Sc2TiPt9 [P4/mmm]
functional: DFT (r2SCAN)
mean interband ε2 from 800 to 2500 nm: 26

CaBi₃ [Cmcm]
functional: r²SCAN+rVV10
interband ε2 (0.5 eV): 122
interband ε2 (0.75 eV): 66
interband ε2 (1 eV): 36
interband ε2 (1.25 eV): 24
interband ε2 (1.5 eV): 20
interband ε2 (2 eV): 16

Ba₆P₂N [P2₁/c]
functional: r²SCAN+rVV10
mean electron effective mass: 1.30 m_e

Nd2Ni2In [P4/mbm]
functional: DFT (r2SCAN)
field gradient Vzz (Ni): 5.92 ×10²¹ V/m²
field gradient's asymmetry (Ni): 0.06
quadrupole coupling size (Ni): 23.2 MHz
highest NQR line (Ni): 11.6 MHz
field gradient Vzz (In): 6.78 ×10²¹ V/m²
field gradient's asymmetry (In): 0.00

RbAgSeCl6 [P312]
functional: r²SCAN+rVV10
electrons per atom (filled shells, Rb 4p): 6.0
band centre from the valence band top (filled shells, Rb 4p): -9.58 eV
electrons per atom (filled shells, Ag 4d): 9.9
band centre from the valence band top (filled shells, Ag 4d): -1.50 eV
electrons per atom (filled shells, Se 4p): 2.9
electrons per atom (filled shells, Cl 3p): 5.4

Ta2W2O11 [C2]
functional: DFT (r2SCAN)
volume: 19.1 Å³/atom

BaCaIr₂N₂ [P4̄m2]
functional: DFT (r2SCAN)
resistivity times mean free path along worst axis: 147 ×10⁻¹⁶ Ω m²

Sc₃AsN [Cmcm]
functional: DFT (r2SCAN)
electrons outside the atoms per formula unit: 0.25

TiRu₆Si₅ [Cmmm]
functional: DFT (r2SCAN)
electrons per atom (filled shells, Ti 3d): 2.8
band centre from the Fermi level (filled shells, Ti 3d): -3.67 eV
electrons per atom (filled shells, Ru 4d): 7.5
band centre from the Fermi level (filled shells, Ru 4d): -3.76 eV
electrons per atom (filled shells, Si 3p): 2.6
band centre from the Fermi level (filled shells, Si 3p): -5.63 eV

Na₂PuGeTe₄ [P2/m]
functional: r²SCAN+rVV10
sizes of spin moments (with spin-orbit coupling, Pu): 4.33 μB

PtSnP [P2₁/c]
functional: DFT (r2SCAN)
states at the Fermi level: 0.025 per eV per atom

K₂CeBiSe₄ [P2/m]
functional: r²SCAN+rVV10
electron mass (along b): 0.20 m_e
electron mass (at 4° from the normal to the bc plane): 0.65 m_e
electron mass (at 4° from c): 1.5 m_e